With r²SCAN+rVV10, we obtain for K₄Ra₂SnAs₄ (Cc) a −ΔE_rxn for O₂ uptake of 6.91 eV per molecule and a first-step gravimetric O₂ capacity of 6.2 %.
Calculations on BeAl₂SeS₃ (Pmn2₁) with r²SCANh yield a total magnetic moment per atom of 0.00 μB per atom.
With r²SCAN+rVV10, we obtain for Cd₃BeS₄ (Cmcm) a heat of formation of -0.83 eV per atom.
Calculations on EuPd2Au (P4/mmm) with r2SCAN yield a maximum local magnetic moment of 6.58 Bohr magnetons, a saturation magnetic polarisation J_s of 0.00 T, an unsigned degree of spin polarisation at E_F of 0.0 % and a ferromagnetic stabilization energy relative to the lowest competing magnetic order of -8 meV per magnetic atom.
With r2SCAN, we obtain for Ti₂BN (Cmcm) a heat of formation of -1.45 eV per atom.
With PBEsol, we obtain for LiAsSe2 (Cm) a total magnetic moment per atom of 0.00 μB per atom.
With HSE06, we obtain for Cs₁₀Ag₅F₁₆ (I4/m) a bandgap calculated with the HSE06 hybrid functional of 1.79 eV.
Calculations on RbVMoCl6 (P1) with r²SCAN+U+rVV10 yield a maximum local magnetic moment of 2.41 Bohr magnetons, a saturation magnetic polarisation J_s of 0.00 T and a ferromagnetic stabilization energy relative to the lowest competing magnetic order of -161 meV per magnetic atom.
Calculations on Fe₃Ir (P6₃/mmc) with PBE yield a maximum local magnetic moment of 2.10 Bohr magnetons, a saturation magnetic polarisation J_s of 0.00 T, an unsigned degree of spin polarisation at E_F of 0.0 % and a ferromagnetic stabilization energy relative to the lowest competing magnetic order of -43 meV per magnetic atom.
Calculations on RbYMg₂Se₄ (R3̄m) with r²SCAN+rVV10 yield a computed electronic band gap of 2.59 eV.
Calculations on NaCaUCl₆ (P3) with r²SCAN+rVV10 yield a bulk modulus of 45 GPa.
Calculations on Zr₂Rh₂Sn (P4/mbm) with r2SCAN yield a heat of formation of -0.82 eV per atom.
Calculations on TaNbN (P31m) with PBEsol yield a theoretical density of 12.12 g/cm³ and a DOS at the Fermi level of 0.36 per eV per atom.
With PBE, we obtain for Zr₃Pd (Pm3̄n) a total magnetic moment per atom of 0.00 μB per atom.
Calculations on Cs2LiVS4 (Fddd) with r2SCAN yield a computed electronic band gap of 1.80 eV.
With r2SCAN, we obtain for Zr₂B₂P (P6̄m2) a G of 147 GPa and a Young modulus of 351 GPa.
Calculations on YMnCu (C2/m) with r2SCAN yield a theoretical density of 5.89 g/cm³, an atomisation energy per atom of 3.86 eV per atom and a DOS at the Fermi level of 0.83 per eV per atom.
Calculations on SrY2TiO6 (P21) with the RPA on formation and cohesion (on PBEsol's orbitals) (remark: from hcp Ti) yield an energy of formation from the elements within the RPA of -3.53 eV per atom.
Calculations on NbMn₆Ge₆ (Immm) with r2SCAN yield a maximum local magnetic moment of 2.46 Bohr magnetons, a saturation magnetic polarisation J_s of 0.88 T, an unsigned degree of spin polarisation at E_F of 18 % and a ferromagnetic stabilization energy relative to the lowest competing magnetic order of 32.9 meV per magnetic atom.
With PBE, we obtain for NaMnFeF₈ (Imm2) a theoretical density of 3.23 g/cm³, an E_hull (compound itself excluded from the hull) of 88 meV atom⁻¹ and an atomisation energy per atom of 4.06 eV per atom.
With r²SCAN+D4, we obtain for 1T-HfTe₂ (P3̄m1) a heat of formation of -0.99 eV per atom.
With r²SCAN+U+rVV10, we obtain for K₃Fe₄Cl₁₂ (P1) a heat of formation of -1.49 eV per atom.
Calculations on Ti₂AgC (P6₃/mmc) with r2SCAN yield a mean atomic volume of 14.1 Å3/atom.
With r²SCAN+rVV10, we obtain for Rb2PbCl6 (Fm-3m) a theoretical density of 3.78 g/cm³, an E_hull (compound itself excluded from the hull) of -46 meV atom⁻¹ and an atomisation energy per atom of 3.04 eV per atom.
With DD-r²SCANH with spin-orbit coupling, we obtain for Ag₂WSe₄ (I4̄2m) a computed electronic band gap of 1.87 eV.
Calculations on Ba₄Fe₃HfO₁₂ (Cm) with HSE06 yield a total magnetic moment per atom of 0.00 μB per atom.
With HSE06, we obtain for Rb₂Tl₈S₅ (P1) a computed minimum direct energy gap of 1.10 eV.
Calculations on KInPo₂ (I4/mcm) with PBE yield a mean atomic volume of 38.5 Å3/atom.
Calculations on NiMnI₄ (R3̄m) with spin-polarised G₀W₀@HSE06 (with PBE+U's spin-orbit coupling added) yield a conduction band edge spin splitting (HSE06+G0W0 with SOC) of 0.76 eV, a fundamental gap from one-shot GW on top of HSE06 including spin–orbit effects of 2.91 eV and an offset of the lowest unoccupied d level above the conduction band edge from HSE06-based G₀W₀ including spin-orbit coupling of 0.00 eV.
Calculations on Cs2EuAlO4 (I-4) with r2SCAN yield a mean atomic volume of 20.6 Å3/atom.
Calculations on ScMgRhPb (F4̄3m) with r2SCAN yield a heat of formation of -0.41 eV per atom.
Calculations on Li₁₄Si₃O₁₃ (C2) with a learned potential, on a structure that the potential relaxed and DFT didn't yield a mean atomic volume of the structure optimised with a machine-learned potential and not with DFT of 9.29 Å3/atom, an E_f (MLIP energy and geometry, not DFT-relaxed) of -2.539 eV per atom and a machine-learned force field energy above the hull of competing phases (MLFF-optimised geometry, not optimised by DFT) of 85 meV atom⁻¹.